Computed values

| Compound | Space group | Case | Method | Remark | Defect formation enthalpy ΔHf [eV] |
|---|---|---|---|---|---|
| Ru6ZnSi5 | C2/m, monoclinic | neutral vacancy on the silicon sublattice (V_Si) (site 2 of 3), 24-atom cell, from the pure elements | r2SCAN | - | 2.78 |
| Ge5Si2 | Cm, monoclinic | neutral vacancy on the germanium sublattice (V_Ge) (site 7 of 10), 42-atom cell, Ge-rich | N12 | doubtful: it includes the strain energy of another functional's geometry | 2.75 |
| Sc3RhGa2 | P4/mmm, tetragonal | neutral vacancy on the gallium sublattice (V_Ga), 24-atom cell, from the pure elements | HSE06 | doubtful: it includes the strain energy of another functional's geometry | 1.31 |
| Hf3Ti3Ge2Si | P31m | neutral Ge-on-Ti antisite, 27-atom cell, from the pure elements | PBEsol | - | 1.10 |